First-principles data

Within DFT (PBEsol), tetragonal Li2CuVS4 (P-42m) (remark: doubtful: the cell and its end members may not have kept one structure) is found to have an energy of mixing from Cu3VS4 and Li3VS4 in the P-43m structure of -4.568 meV/atom.